Relaxed structures from a DFT study of Na on Ga's site in GaAs (F-43m)

They can include metastable forms and reference structures, such as a clean host or a free molecule. Learned potentials proposed many of the starting structures, and made any amorphous part.

A periodic cell (As128Ga127Na, charge -1, net moment 1 μB), relaxed in HSE06:
256
Lattice="-11.3671 11.3671 11.3671 11.3671 -11.3671 11.3671 11.3671 11.3671 -11.3671" pbc="T T T"
As 12.781 9.923 -9.921
Ga 11.36 8.504 -8.448
As 7.108 7.126 -7.109
As 9.986 9.914 -7.072
As 7.071 12.828 -7.071
Ga 5.697 5.7 -5.697
Ga 11.372 5.682 -5.674
Ga 8.573 8.532 -5.69
Ga 14.207 8.516 -5.674
Ga 11.36 11.29 -5.662
Ga 5.689 11.415 -5.69
Ga 8.448 14.202 -5.661
Ga 5.674 17.05 -5.675
As 7.106 4.269 -4.266
As 12.791 4.255 -4.257
As 18.47 4.261 -4.263
As 4.268 7.111 -4.269
As 7.108 9.951 -4.284
As 9.941 12.783 -4.28
As 9.947 7.086 -4.244
As 4.243 12.789 -4.244
Ga 2.85 5.692 -2.85
Ga 5.697 8.539 -2.859
Ga 8.523 11.366 -2.859
Ga 5.692 2.846 -2.848
Ga 11.37 2.837 -2.835
Ga 17.05 2.834 -2.836
Ga 8.533 5.674 -2.832
Ga 14.212 5.678 -2.836
Ga 11.372 8.516 -2.839
Ga 2.832 11.376 -2.832
Ga 5.674 14.214 -2.84
Ga 2.835 17.055 -2.836
As 7.105 1.421 -1.422
As 12.79 1.419 -1.418
As 4.269 4.268 -1.427
As 9.947 4.253 -1.411
As 15.63 4.257 -1.415
As 1.426 7.111 -1.427
As 7.106 7.108 -1.427
As 12.791 7.099 -1.413
As 4.265 9.949 -1.427
As 9.945 9.945 -1.427
As 1.411 12.789 -1.411
As 7.103 12.788 -1.427
As 4.256 15.634 -1.413
As 1.414 18.473 -1.415
Ga 5.683 0.001 -0.002
Ga 11.373 -0.004 0.002
Ga 2.854 2.845 -0.003
Ga 8.528 2.836 0.006
Ga 14.221 2.826 0.016
Ga 0.003 5.697 -0.003
Ga 5.692 5.69 -0.004
Ga 11.37 5.677 0.005
Ga 17.05 5.678 0.007
Ga 2.847 8.534 -0.004
Ga 8.528 8.526 -0.006
Ga -0.006 11.37 0.006
Ga 5.684 11.371 -0.006
Ga 11.364 11.363 -0.006
Ga 2.835 14.212 0.005
Ga 8.521 14.207 -0.006
Ga -0.016 17.063 0.016
Ga 2.836 19.892 0.007
As -1.078 1.764 1.079
As 7.102 -1.417 1.426
As 12.794 -1.422 1.421
As 4.264 1.421 1.421
As 9.95 1.418 1.423
As 15.647 1.416 1.426
As 1.465 4.308 1.416
As 7.105 4.264 1.421
As 12.79 4.26 1.422
As 18.448 4.256 1.446
As -1.422 7.106 1.421
As 4.282 7.124 1.415
As 9.946 7.105 1.42
As 15.627 7.104 1.424
As 1.421 9.948 1.421
As 7.11 9.952 1.416
As -1.424 12.793 1.423
As 4.263 12.788 1.419
As 9.943 12.786 1.416
As 1.417 15.632 1.422
As -1.426 18.49 1.426
As 4.262 18.469 1.424
Na 20.095 0.205 2.636
Ga 5.678 -2.84 2.844
Ga 2.834 0.003 2.839
Ga 8.526 0.002 2.84
Ga 14.226 -0.001 2.843
Ga 5.684 2.844 2.841
Ga 11.373 2.84 2.846
Ga -2.839 5.676 2.839
Ga 2.875 5.717 2.848
Ga 8.527 5.685 2.842
Ga 14.188 5.7 2.847
Ga 0.002 8.526 2.841
Ga 5.696 8.538 2.844
Ga 11.358 8.533 2.841
Ga -2.84 11.369 2.84
Ga 2.842 11.369 2.842
Ga 8.527 11.369 2.84
Ga -0.003 14.215 2.846
Ga 5.691 14.2 2.841
Ga 2.858 17.03 2.847
Ga -2.844 17.068 2.843
Ga 17.028 2.835 2.919
Ga 0.071 2.913 2.9
As 7.103 -4.262 4.262
As 12.794 -4.259 4.261
As 4.255 -1.422 4.264
As 9.951 -1.415 4.257
As 15.651 -1.417 4.258
As 1.414 1.396 4.286
As 7.102 1.416 4.259
As 12.794 1.42 4.264
As -1.446 4.256 4.286
As 4.262 4.261 4.264
As 9.947 4.261 4.262
As 15.593 4.296 4.269
As -4.265 7.097 4.264
As 1.418 7.105 4.264
As 7.105 7.105 4.264
As 12.772 7.118 4.264
As -1.426 9.944 4.259
As 4.263 9.947 4.264
As 9.941 9.95 4.265
As -4.257 12.793 4.257
As 1.419 12.789 4.262
As 7.108 12.783 4.265
As -1.422 15.636 4.264
As 4.276 15.614 4.264
As 1.454 18.435 4.269
Ga 8.523 -2.829 5.671
Ga 14.225 -2.828 5.67
Ga 5.678 -0.002 5.682
Ga 11.373 0.003 5.683
Ga 2.836 2.835 5.684
Ga 8.525 2.833 5.676
Ga 14.206 2.847 5.693
Ga -0.008 5.678 5.684
Ga 5.683 5.68 5.682
Ga 11.363 5.686 5.685
Ga -2.844 8.52 5.682
Ga 2.838 8.525 5.682
Ga 8.523 8.527 5.689
Ga 14.205 8.526 5.684
Ga -5.671 11.365 5.671
Ga -0.009 11.368 5.676
Ga 5.684 11.365 5.689
Ga -2.839 14.215 5.683
Ga 2.843 14.206 5.685
Ga 5.684 17.047 5.684
As 12.793 -7.099 7.098
As 4.269 -4.268 7.11
As 9.951 -4.243 7.085
As 1.454 -1.427 7.141
As 7.103 -1.42 7.104
As 12.794 -1.419 7.101
As 4.262 1.418 7.107
As 9.947 1.421 7.104
As 7.103 4.247 7.091
As -4.27 4.297 7.141
As 1.414 4.257 7.104
As 12.78 4.266 7.11
As -7.11 7.111 7.11
As -1.424 7.104 7.107
As 4.257 7.099 7.098
As 9.943 7.102 7.105
As -4.262 9.945 7.104
As 1.405 9.945 7.091
As 7.102 9.945 7.111
As 12.785 9.945 7.104
As -7.085 12.794 7.085
As -1.422 12.789 7.104
As 4.26 12.785 7.105
Ga 8.518 -5.65 8.492
Ga 5.684 -2.842 8.529
Ga 11.371 -2.833 8.519
Ga 2.858 -0.005 8.546
Ga 8.524 0.002 8.524
Ga -0.016 2.826 8.513
Ga 5.681 2.839 8.524
Ga 11.362 2.845 8.532
Ga -2.847 5.7 8.546
Ga 2.835 5.678 8.521
Ga 8.52 5.663 8.509
Ga -5.684 8.526 8.529
Ga -0.004 8.524 8.523
Ga 5.674 8.516 8.526
Ga 11.359 8.525 8.531
Ga -8.492 11.361 8.492
Ga -2.84 11.367 8.524
Ga 2.821 11.362 8.509
Ga 8.528 11.37 8.532
As 9.951 -7.059 9.901
As 7.103 -4.263 9.948
As 9.946 -1.419 9.946
As 1.417 1.419 9.944
As 7.105 1.422 9.948
As -1.423 4.26 9.944
As 4.256 4.255 9.943
As 9.944 4.265 9.949
As 1.413 7.099 9.942
As 7.098 7.068 9.912
As -7.105 9.945 9.948
As -1.421 9.947 9.948
As 4.225 9.94 9.912
As -9.901 12.793 9.901
As 4.276 -1.422 9.962
As -4.264 7.118 9.962
As 9.921 9.923 9.953
As 7.081 12.763 9.953
Ga 8.467 -8.454 11.296
Ga -11.296 11.31 11.296
Ga 2.843 -2.843 11.37
Ga 8.526 -2.841 11.365
Ga 5.691 0.001 11.376
Ga 2.835 2.837 11.364
Ga 8.521 2.848 11.369
Ga -5.686 5.686 11.37
Ga -0.005 5.677 11.364
Ga 5.674 5.681 11.362
Ga -2.842 8.533 11.376
Ga 2.839 8.516 11.362
Ga 8.448 8.503 11.374
Ga 5.661 11.29 11.374
As 7.07 9.913 12.747
As 1.419 -1.42 12.787
As 7.108 -1.423 12.793
As 4.263 1.422 12.788
As -4.262 4.261 12.787
As 1.411 4.253 12.787
As 7.103 4.269 12.788
As -1.42 7.105 12.788
As 4.243 7.086 12.787
Ga 5.684 -2.847 14.211
Ga 2.842 -0.001 14.207
Ga -0.006 2.836 14.206
Ga 5.684 2.848 14.206
Ga -2.843 5.685 14.207
Ga 2.832 5.674 14.201
Ga 0.006 8.526 14.206
Ga 5.689 8.532 14.161
As 4.263 -1.422 15.629
As 1.421 1.421 15.628
As -1.421 4.264 15.628
As 4.265 4.269 15.628
Ga 2.847 2.846 17.042
Ga 0.004 5.69 17.042
Ga 0.002 0.001 17.05
Ga -2.841 2.844 17.05
As -1.422 1.421 18.47
Ga 0.003 2.845 19.879

A periodic cell (As128Ga127Na, charge -2), relaxed in HSE06:
256
Lattice="-11.3671 11.3671 11.3671 11.3671 -11.3671 11.3671 11.3671 11.3671 -11.3671" pbc="T T T"
Ga 11.426 8.509 -8.509
Ga 8.509 11.426 -8.509
As 7.111 7.112 -7.112
As 12.791 7.065 -7.065
As 9.95 9.95 -7.127
As 7.064 12.791 -7.065
Ga 5.692 5.693 -5.693
Ga 11.375 5.66 -5.661
Ga 8.541 8.541 -5.701
Ga 5.66 11.375 -5.66
As 7.112 4.269 -4.269
As 4.269 7.112 -4.269
As 9.948 7.106 -4.267
As 7.106 9.948 -4.267
As 12.79 4.244 -4.244
As 4.243 12.791 -4.244
Ga 5.684 2.85 -2.851
Ga 2.85 5.684 -2.851
Ga 11.368 2.83 -2.83
Ga 17.068 2.826 -2.826
Ga 8.531 5.69 -2.847
Ga 14.214 5.677 -2.836
Ga 5.69 8.531 -2.847
Ga 11.371 8.526 -2.85
Ga 2.83 11.368 -2.83
Ga 8.526 11.371 -2.849
Ga 5.676 14.214 -2.836
Ga 2.825 17.068 -2.826
As 1.511 1.511 -1.512
As 7.096 1.421 -1.421
As 12.793 1.415 -1.415
As 18.494 1.417 -1.417
As 4.302 4.302 -1.424
As 9.945 4.262 -1.42
As 15.634 4.26 -1.419
As 1.421 7.096 -1.421
As 7.123 7.123 -1.424
As 12.787 7.105 -1.422
As 4.261 9.945 -1.42
As 9.951 9.952 -1.426
As 1.415 12.793 -1.415
As 7.105 12.787 -1.422
As 4.26 15.634 -1.419
As 1.416 18.494 -1.417
Ga 2.858 2.857 -0.059
Ga 5.66 0 0
Ga 11.367 0 0
Ga 17.073 0 0
Ga 8.517 2.84 -0.004
Ga 14.216 2.84 0.004
Ga 0 5.66 0
Ga 5.706 5.706 -0.008
Ga 11.367 5.683 0
Ga 2.84 8.517 -0.004
Ga 8.536 8.536 -0.001
Ga 0 11.367 0
Ga 5.683 11.367 0
Ga 2.84 14.216 0.004
Ga -0.001 17.073 0
As 7.095 -1.422 1.421
As 12.793 -1.415 1.415
As 18.494 -1.417 1.417
As 4.239 1.416 1.417
As 9.94 1.415 1.415
As 15.638 1.421 1.421
As 1.416 4.239 1.417
As 7.099 4.26 1.419
As 12.789 4.262 1.42
As -1.422 7.096 1.421
As 4.26 7.099 1.419
As 9.946 7.105 1.422
As 1.415 9.941 1.415
As 7.105 9.946 1.422
As -1.416 12.793 1.415
As 4.261 12.789 1.42
As 1.421 15.638 1.421
As -1.418 18.494 1.417
As 1.509 -1.51 1.51
As -1.511 1.51 1.511
Ga 11.368 -2.831 2.83
Ga 17.068 -2.826 2.826
Ga 8.517 -0.004 2.841
Ga 14.216 0.004 2.841
Ga 5.665 2.826 2.826
Ga 11.366 2.83 2.83
Ga 2.826 5.665 2.826
Ga 8.52 5.677 2.836
Ga 14.202 5.69 2.847
Ga -0.004 8.517 2.841
Ga 5.676 8.52 2.836
Ga 11.363 8.526 2.85
Ga -2.831 11.368 2.83
Ga 2.83 11.366 2.83
Ga 8.526 11.363 2.85
Ga 0.003 14.216 2.841
Ga 5.69 14.202 2.847
Ga -2.827 17.068 2.826
Ga 5.684 -2.851 2.851
Ga 2.857 -0.06 2.858
Ga -0.06 2.857 2.858
Ga 17.049 2.85 2.851
Ga -2.851 5.684 2.851
Ga 2.85 17.05 2.851
As 12.79 -4.244 4.244
As 1.416 1.416 4.24
As 9.943 4.243 4.244
As 4.243 9.943 4.244
As -4.244 12.791 4.244
As 7.112 -4.269 4.269
As 4.302 -1.424 4.302
As 9.945 -1.421 4.262
As 15.634 -1.419 4.261
As 7.099 1.418 4.261
As 12.789 1.42 4.262
As -1.424 4.302 4.302
As 4.255 4.255 4.255
As 15.621 4.269 4.269
As -4.269 7.112 4.269
As 1.418 7.099 4.261
As 7.097 7.098 4.254
As 12.785 7.106 4.268
As -1.421 9.945 4.262
As 9.945 9.945 4.271
As 1.42 12.789 4.262
As 7.106 12.785 4.267
As -1.419 15.634 4.26
As 4.269 15.621 4.269
Ga 5.692 -5.693 5.693
Ga 11.375 -5.661 5.661
Ga 2.85 -2.851 5.684
Ga 8.531 -2.847 5.69
Ga 14.213 -2.836 5.677
Ga 0 0 5.661
Ga 5.706 -0.009 5.707
Ga 11.367 0 5.684
Ga 2.825 2.826 5.666
Ga 8.52 2.835 5.677
Ga 14.202 2.847 5.69
Ga -2.851 2.85 5.684
Ga -5.693 5.693 5.693
Ga -0.009 5.706 5.707
Ga 5.674 5.674 5.674
Ga 11.358 5.66 5.66
Ga -2.847 8.531 5.69
Ga 2.835 8.52 5.677
Ga 8.516 8.516 5.683
Ga -5.661 11.375 5.66
Ga -0.001 11.367 5.684
Ga 5.66 11.358 5.661
Ga -2.836 14.214 5.677
Ga 2.846 14.202 5.69
As 7.111 -7.112 7.112
As 12.791 -7.065 7.065
As 4.269 -4.269 7.113
As 9.948 -4.268 7.107
As 1.421 -1.422 7.096
As 7.123 -1.424 7.123
As 12.787 -1.422 7.105
As -1.422 1.421 7.096
As 4.26 1.418 7.1
As 9.946 1.422 7.105
As -4.27 4.269 7.113
As 1.418 4.26 7.1
As 7.097 4.254 7.098
As 12.785 4.267 7.107
As -7.112 7.112 7.112
As -1.424 7.123 7.123
As 4.254 7.098 7.098
As 9.942 7.064 7.065
As -4.268 9.948 7.107
As 1.421 9.946 7.105
As 7.064 9.943 7.065
As -7.065 12.791 7.065
As -1.422 12.787 7.105
As 4.267 12.785 7.107
Ga 11.426 -8.51 8.509
Ga 8.541 -5.702 8.541
Ga 5.69 -2.847 8.532
Ga 11.371 -2.85 8.527
Ga 2.84 -0.004 8.518
Ga 8.536 -0.001 8.537
Ga -0.004 2.84 8.518
Ga 5.676 2.835 8.52
Ga 11.363 2.849 8.526
Ga -2.847 5.69 8.532
Ga 2.835 5.677 8.52
Ga 8.516 5.683 8.516
Ga -5.702 8.541 8.541
Ga -0.002 8.536 8.537
Ga 5.682 8.516 8.516
Ga 11.307 8.509 8.509
Ga 8.509 11.307 8.509
Ga -8.51 11.426 8.509
Ga -2.85 11.371 8.526
Ga 2.849 11.363 8.526
As 7.106 -4.268 9.948
As 4.262 -1.421 9.945
As 1.415 1.415 9.941
As 7.105 1.422 9.947
As 4.243 4.243 9.943
As -1.421 4.262 9.945
As 9.945 4.271 9.946
As -4.268 7.106 9.949
As 1.421 7.105 9.947
As 7.064 7.064 9.943
As 4.27 9.946 9.946
As 9.856 9.856 9.856
As 9.95 -7.128 9.95
As 9.951 -1.426 9.952
As -7.128 9.95 9.95
As -1.427 9.952 9.952
Ga 8.509 8.509 11.308
Na 11.367 -11.366 11.365
Ga 8.509 -8.51 11.426
Ga 5.66 -5.661 11.376
Ga 2.83 -2.831 11.368
Ga 8.526 -2.85 11.371
Ga 0 0 11.367
Ga 5.683 0 11.367
Ga -2.831 2.83 11.368
Ga 2.83 2.83 11.366
Ga 8.526 2.849 11.363
Ga -5.661 5.66 11.375
Ga -0.001 5.683 11.367
Ga 5.66 5.66 11.359
Ga -8.51 8.509 11.427
Ga -2.85 8.526 11.371
Ga 2.849 8.526 11.363
As 7.064 -7.065 12.791
As 4.243 -4.244 12.791
As 1.415 -1.415 12.793
As 7.105 -1.422 12.788
As -1.416 1.415 12.793
As 4.262 1.42 12.789
As -4.244 4.244 12.791
As 1.42 4.262 12.789
As 7.106 4.267 12.786
As -7.065 7.064 12.791
As -1.423 7.105 12.788
As 4.267 7.106 12.786
Ga 5.677 -2.836 14.214
Ga 2.84 0.004 14.217
Ga 0.003 2.84 14.217
Ga 5.69 2.847 14.203
Ga -2.836 5.677 14.214
Ga 2.846 5.69 14.203
As 4.26 -1.419 15.635
As 1.421 1.421 15.638
As -1.419 4.26 15.635
As 4.269 4.269 15.622
Ga 2.85 2.85 17.05
Ga 2.826 -2.826 17.068
Ga 0 0 17.073
Ga -2.826 2.826 17.068
As 1.416 -1.417 18.495
As -1.417 1.417 18.494

A periodic cell (As128Ga127Na, net moment 2 μB), relaxed in DD-r2SCAN (8.6% exact exchange):
256
Lattice="-11.3151 11.3151 11.3151 11.3151 -11.3151 11.3151 11.3151 11.3151 -11.3151" pbc="T T T"
As 12.965 9.637 -9.636
Ga 11.265 8.419 -8.419
As 9.883 9.915 -7.071
As 7.058 12.731 -7.057
As 12.733 7.028 -7.027
Ga 16.973 5.653 -5.653
Ga 8.483 8.49 -5.657
Ga 5.65 11.319 -5.652
Ga 11.314 11.31 -5.657
Ga 8.477 14.149 -5.655
Ga 11.306 5.626 -5.625
Ga 14.14 8.48 -5.641
As 7.072 4.246 -4.246
As 12.733 4.225 -4.224
As 18.387 4.24 -4.239
As 9.896 7.071 -4.24
As 15.56 7.066 -4.234
As 7.069 9.903 -4.242
As 12.726 9.899 -4.238
As 7.065 15.561 -4.237
Ga 5.66 2.831 -2.83
Ga 11.312 2.817 -2.816
Ga 16.986 2.816 -2.815
Ga 14.145 5.65 -2.819
Ga 8.485 5.658 -2.825
Ga 5.657 8.493 -2.828
Ga 11.313 8.482 -2.825
Ga 8.486 11.316 -2.83
Ga 5.653 14.142 -2.828
As 7.067 1.414 -1.414
As 12.733 1.409 -1.409
As 18.408 1.409 -1.408
As 9.898 4.241 -1.412
As 15.564 4.238 -1.411
As 4.274 4.284 -1.423
As 7.081 7.086 -1.416
As 12.728 7.069 -1.412
As 4.24 9.903 -1.413
As 9.902 9.904 -1.415
As 7.07 12.728 -1.415
As 4.238 15.555 -1.416
Na 0.355 0 0
Ga 5.654 0 0
Ga 11.314 0 0
Ga 16.987 0 0.001
Ga 8.483 2.829 0.002
Ga 14.149 2.826 0.004
Ga 2.864 2.9 0.032
Ga 5.677 5.686 0.009
Ga 11.314 5.655 0.003
Ga 16.965 5.663 0.005
Ga 2.827 8.489 0
Ga 8.493 8.495 0.004
Ga 14.138 8.488 0.002
Ga 0.001 11.315 0
Ga 5.657 11.315 0.001
Ga 2.827 14.142 0.001
Ga 8.493 14.135 -0.003
Ga 5.677 16.944 -0.008
Ga -0.002 16.972 0.005
Ga 2.863 19.731 -0.031
Ga 19.807 2.81 0.054
As 7.067 -1.414 1.415
As 12.733 -1.409 1.41
As 18.408 -1.409 1.409
As -1.407 1.434 1.435
As 4.241 1.417 1.417
As 9.896 1.41 1.411
As 15.565 1.414 1.414
As 1.39 4.248 1.437
As 7.07 4.244 1.415
As 12.729 4.24 1.413
As -1.418 7.069 1.416
As 4.238 7.076 1.417
As 9.899 7.071 1.415
As 15.55 7.076 1.414
As 1.41 9.899 1.414
As 7.07 9.902 1.416
As 12.725 9.901 1.416
As -1.413 12.731 1.412
As 4.24 12.727 1.414
As 7.081 15.544 1.418
As 1.411 15.553 1.416
As 4.274 18.346 1.424
Ga 5.661 -2.831 2.831
Ga 11.312 -2.817 2.817
Ga 16.987 -2.816 2.816
Ga 8.483 0.001 2.83
Ga 14.149 0.003 2.826
Ga 19.807 0.053 2.811
Ga -0.08 2.843 2.844
Ga 5.655 2.835 2.836
Ga 11.315 2.82 2.821
Ga 16.974 2.832 2.833
Ga 2.82 5.661 2.832
Ga 8.485 5.657 2.829
Ga 14.142 5.656 2.827
Ga -0.004 8.484 2.829
Ga 5.653 8.488 2.829
Ga 11.311 8.486 2.832
Ga -2.822 11.311 2.821
Ga 2.823 11.314 2.827
Ga 8.486 11.314 2.832
Ga -0.002 14.141 2.834
Ga 5.657 14.137 2.829
Ga 2.825 16.956 2.836
Ga 2.864 0.032 2.9
As 7.072 -4.246 4.247
As 12.733 -4.225 4.225
As 18.387 -4.24 4.24
As 9.898 -1.412 4.242
As 15.564 -1.412 4.238
As 1.39 1.436 4.249
As 7.07 1.415 4.245
As 12.73 1.412 4.24
As 4.235 4.245 4.245
As 9.898 4.228 4.229
As 15.553 4.244 4.245
As 1.411 7.077 4.249
As 7.065 7.069 4.238
As 12.726 7.067 4.239
As -1.416 9.9 4.244
As 4.235 9.901 4.239
As 9.897 9.899 4.246
As 1.413 12.727 4.247
As 7.069 12.727 4.243
As -1.419 15.556 4.245
As 4.274 -1.424 4.285
As -1.424 4.281 4.282
As 4.245 15.55 4.25
Ga 11.306 -5.626 5.626
Ga 11.312 5.637 5.637
Ga 16.973 -5.653 5.653
Ga 8.486 -2.825 5.658
Ga 14.145 -2.82 5.65
Ga 5.677 0.009 5.686
Ga 11.314 0.003 5.656
Ga 2.82 2.831 5.662
Ga 8.485 2.829 5.657
Ga 14.142 2.827 5.657
Ga -0.003 5.678 5.679
Ga 5.653 5.657 5.658
Ga 16.968 5.658 5.658
Ga -2.83 8.486 5.659
Ga 2.827 8.488 5.659
Ga 8.477 8.481 5.656
Ga 14.135 8.484 5.655
Ga -0.001 11.312 5.66
Ga 5.65 11.311 5.653
Ga -2.83 14.141 5.658
Ga 2.83 14.135 5.666
Ga 8.483 14.14 5.658
As 12.732 -7.028 7.028
As 9.89 7.034 7.034
As 9.896 -4.24 7.071
As 15.56 -4.235 7.066
As 7.082 -1.417 7.087
As 12.728 -1.412 7.069
As -1.418 1.416 7.07
As 4.238 1.417 7.076
As 9.9 1.415 7.072
As 15.55 1.414 7.077
As 1.411 4.248 7.077
As 7.065 4.237 7.069
As 12.726 4.238 7.067
As -1.417 7.087 7.087
As 4.238 7.071 7.071
As 15.55 7.07 7.071
As -4.245 9.9 7.071
As 1.414 9.903 7.076
As 7.058 9.899 7.058
As 12.705 9.879 7.068
As -1.417 12.727 7.074
As 4.249 12.727 7.078
As 9.882 12.715 7.072
Ga 11.265 -8.419 8.42
Ga 8.483 -5.657 8.49
Ga 14.14 -5.641 8.48
Ga 5.657 -2.829 8.493
Ga 11.313 -2.826 8.482
Ga 2.827 -0.001 8.489
Ga 8.493 0.004 8.495
Ga 14.138 0.001 8.489
Ga -0.004 2.828 8.485
Ga 5.653 2.829 8.489
Ga 11.311 2.831 8.487
Ga -2.83 5.658 8.487
Ga 2.827 5.659 8.489
Ga 8.477 5.656 8.481
Ga 14.135 5.654 8.484
Ga -5.66 8.48 8.48
Ga 0 8.495 8.495
Ga 5.659 8.483 8.483
Ga 11.235 8.472 8.473
Ga -2.832 11.314 8.486
Ga 2.834 11.312 8.49
Ga 8.492 11.262 8.505
As 12.965 -9.636 9.637
As 9.883 -7.071 9.915
As 7.069 -4.243 9.904
As 12.726 -4.238 9.9
As 4.24 -1.414 9.903
As 9.902 -1.416 9.904
As 1.41 1.414 9.9
As 7.07 1.415 9.902
As 12.725 1.416 9.902
As -1.416 4.243 9.901
As 4.235 4.239 9.902
As 9.897 4.246 9.9
As -4.245 7.071 9.901
As 1.414 7.075 9.903
As 7.058 7.057 9.899
As 12.705 7.067 9.879
As -7.074 9.899 9.899
As -1.419 9.905 9.905
As 4.25 9.901 9.902
As 9.908 9.881 9.882
Ga 11.313 -5.657 11.311
Ga 8.486 -2.831 11.317
Ga 0.001 0 11.316
Ga 5.657 0 11.316
Ga 2.823 2.827 11.314
Ga 8.486 2.831 11.314
Ga -0.001 5.66 11.313
Ga 5.65 5.652 11.311
Ga -2.832 8.486 11.314
Ga 2.834 8.489 11.312
Ga 8.492 8.505 11.262
As 7.058 -7.057 12.732
As 7.07 -1.415 12.729
As -1.413 1.411 12.732
As 4.24 1.414 12.728
As 1.413 4.246 12.728
As 7.069 4.243 12.727
As -1.417 7.074 12.728
As 4.249 7.077 12.727
As 9.883 7.071 12.716
Ga 8.477 -5.656 14.15
Ga 5.653 -2.829 14.142
Ga 2.827 0.001 14.142
Ga -0.002 2.833 14.141
Ga 5.657 2.829 14.138
Ga -2.83 5.657 14.141
Ga 2.83 5.665 14.135
Ga 8.483 5.657 14.141
As 7.081 1.417 15.544
As 7.065 -4.237 15.562
As 4.238 -1.417 15.555
As 1.411 1.416 15.554
As -1.419 4.244 15.556
As 4.245 4.249 15.55
Ga 5.677 -0.009 16.945
Ga -0.002 0.005 16.973
Ga 2.825 2.835 16.957
As 4.274 1.424 18.346
Ga 2.863 -0.031 19.731
